Within rVV10, 2H-tungsten telluride (-0.75% strain applied along the [1-100] axis) is found to have a mean transverse strain of 0.157 %.
Within PBE, In5GaN6 (P3m1) (+1% strain applied along the [0001] axis) is found to have a mean transverse strain of -0.252 %.
Within PBE+D3(BJ), SnReS2Se2 (P3m1) (-1% uniaxial strain along [11-20]) is found to have a mean transverse strain of 0.470 %.
Within PBEsol, SnSi2Ge3 (P3m1) (-1.5% uniaxial strain along [1-100]) is found to have a mean transverse strain of 0.323 %.
Pd6GeSi2 (P-62m) (+1% uniaxial strain along [11-20]) was studied in r2SCAN, where its mean transverse strain equals -0.451 %.
Within PBEsol, LaYAl2O6 (R32) (-1.2% strain applied along the [0001] axis) is found to have a mean transverse strain of 0.235 %.
Within PBEsol, Zn3SeTe2 (I-4m2) (+1.2% uniaxial strain along [001]) is found to have a mean transverse strain of -0.425 %.
Within PBE, InAl2N3 (P3m1) (+1% strain applied along the [11-20] axis) is found to have a mean transverse strain of -0.255 %.